[r2SCAN molecular dynamics] α-cristobalite SiO2(101) with 4.9 single silanols per nm², after adding 2.5 HCl per nm², one impact of a neutral 25 eV Ar atom, incident along the normal, on a line that passes 1.64 Å from O 0.3 Å below the top and 1.97 Å from H at the top, slab at 0 K (remark: the total energy wasn't well conserved; one trajectory, not a mean): final E_k(remaining atoms) at t = 584 fs = 3.27 eV, potential energy change at the end of the simulation (584 fs) = 3.56 eV, accumulated damping loss E_damp to the surrounding solid at the last time step (t = 584 fs) = 18.59 eV